Computed values

crystal & space group & system & method & result \\
\hline
Pt₅Se₉Te & No. 1 & niobium substitutional on platinum (site 5 of 5), substituted fraction x = 1/10 & DFT-r2SCAN & density of states N(E) averaged over approximately E_F ± 0.4 eV 0.286 states/eV per atom \\
Nb₂PdS₆ & No. 12 & tellurium substitutional on sulfur (site 2 of 3), substituted fraction x = 1/18 & r²SCAN+D3(BJ) & energy of substitution 1.1 eV \\